First-principles data

Formula & Case & Method & Remark & Length of the shortest tantalum–tantalum bond [angstrom] & Longest Ta–Ta bond length [angstrom] & Substrate–adsorbate bond distance d(Ta–B) [angstrom] & Substrate–adsorbate bond distance d(Ta–Cl) [angstrom] \\
\hline
clean Ta(110) surface & surface Ta atom (bonded to 10 Ta, and to B and Cl of the adsorbate; 0.1 Å above the adsorbate-free surface's top heavy atom; one of 2 alike) beside the adsorbed product of the step BCl3 → BCl2* + Cl*, coverage 0.81 per nm² & r2SCAN+rVV10 & the product may have lower forms & 2.81 & 3.34 & 2.55 & 2.78 \\